DFT results

rock-salt TiC(001) / bcc W(110) junction, written bottom/top, 5:7 surface unit cells matched, mismatch strain up to 1.8%, each crystal twisted by 9° from the previous one (close-packed rows) by r²SCAN (remark: an idealized interface) → net Bader charge per unit area on the bottom TiC layer -2.3 e/nm², areal Bader charge density of the top W 2.3 e/nm²